HSE06 predicts that LaCuPb [No. 186] (under biaxial strain of -1.5% in the (10-10) plane) has an electronic density of states near the Fermi level (within about 0.2 eV) of 0.134 states/eV per atom, a strain energy per atom of 4.176 meV per atom and an average in-plane stress (tensile positive) of -1.771 GPa. TASK gives K2Na2PoSe [No. 129] an electron effective mass of 0.31 mₑ. r2SCAN predicts that LiZrCoPb [P4222] has a crystal density of 8.973 g/cm³, a mean NN distance of 2.710 Å, a lattice parameter a of 6.480 Å and a unit-cell edge length c of 6.421 Å. MGGAC gives FeCo4Ni2Pd [No. 6] a magnetization M of 1.5 μB per atom.